Computed values

Q: What does r2SCAN give for HgGaAlS4 (space group I-4)?
A: The shear modulus of elasticity is 23 GPa and the Young's modulus is 58 GPa.